Simulation summary

With r2SCAN, we obtain for Ti6NS2 (C2/m, no. 12) a R(450 nm) of 54 %, a R(550 nm) of 56 %, a R(633 nm) of 56 % and a R(650 nm) of 57 %.
Calculations on Pd6GeSb (P4/mmm, no. 123) with r2SCAN yield a R(450 nm) of 64 %, a R(550 nm) of 68 %, a R(633 nm) of 67 % and a R(650 nm) of 66 %.
Calculations on Ca6AgAl (I4/mmm) with r2SCAN yield a R(450 nm) of 43 %, a R(550 nm) of 68 %, a R(633 nm) of 76 % and a R(650 nm) of 77 %.
With r2SCAN, we obtain for Ta6Nb5Ir (Immm) a R(450 nm) of 53 %, a R(550 nm) of 56 %, a R(633 nm) of 59 % and a R(650 nm) of 60 %.
Calculations on Mg2Au6Al (P42/mnm, no. 136) with r2SCAN yield a R(450 nm) of 71 %, a R(550 nm) of 79 %, a R(633 nm) of 82 % and a R(650 nm) of 82 %.
With r2SCAN, we obtain for AgGa2Al6 (C2/c, no. 15) a R(450 nm) of 84 %, a R(550 nm) of 84 %, a R(633 nm) of 84 % and a R(650 nm) of 84 %.
Calculations on YbPdIn4 (Cmcm, no. 63) with r2SCAN yield a R(450 nm) of 66 %, a R(550 nm) of 68 %, a R(633 nm) of 68 % and a R(650 nm) of 68 %.
With r2SCAN, we obtain for Hf2TiAlN (P4/mmm) a R(450 nm) of 51 %, a R(550 nm) of 49 %, a R(633 nm) of 45 % and a R(650 nm) of 45 %.